Q: What does DFT-PBEsol give for ZrVMoN₃ (space group No. 107) (using the ZrTiMoN₃ cell parameters)?
A: The net spin moment is 0.04 μB/atom.

Q: What does DFT (LDA) give for ordered BeZnS₀.₅Te₁.₅ (space group No. 160) (sheared by +3.38% between the [112̄0] and [0001] axes)?
A: The calculated Eg^dir is 0.690 eV.

Task: estimate the DFT-PBEsol result for MnIn12 (space group Im-3) (at 3 GPa).
Answer: cell volume per atom 22.7 Å3/atom

Q: What does HSE12s give for MnCu₂Zn (space group No. 123)?
A: The net spin moment is 0.00 μB/atom.

Q: What does DFT-PBEsol give for CaCrIrGe₂ (space group No. 119)?
A: The calculated band-gap energy is 0.00 eV.

Task: estimate the PET-OMat-S (machine-learned potential) result for Pb₂Hg₃Se₂Te₃ (space group No. 12).
Answer: lowest optical-branch frequency at the BZ center (negative for an imaginary mode) -34.73 1/cm

Task: estimate the rev-vdW-DF2 result for fergusonite lutetium orthoniobate (space group No. 15) (under uniaxial strain of +2% in the [010] direction, other dimensions fixed).
Answer: calculated band-gap energy 3.66 eV

Task: estimate the DFT-PBEsol result for Mg₅PbSSe₅ (space group No. 146).
Answer: hole eff. mass (directional harmonic avg.) 1.221 m_0